one Mn atom on an ideal, vacancy-free hexagonal bilayer SiO₂ film (free-standing) (adatom at its adsorption site, supercell with 84 sheet atoms) was studied in r²SCAN+rVV10, where its ε_HOMO relative to E_vac on the atom's side equals -4.51 eV and its bottom empty electronic level, measured from the vacuum level on the side where the atom sits equals -2.69 eV.
Within rev-vdW-DF2, the band of the rock of CH3 bonded to Si (the highest in wavenumber of 3 such; 3 modes per cell) at the reacting site after the step O-H* + SiMe3Cl → O-SiMe3* + HCl on OH-terminated amorphous SiO₂ (4.1 OH nm⁻²) (1.5 nm² per periodic cell) (remark: not checked against measurements; one small patch, and a learned potential made the glass; the product may have lower forms) is found to have an IIR per cell (E ⊥ surface) of 51 km/mol.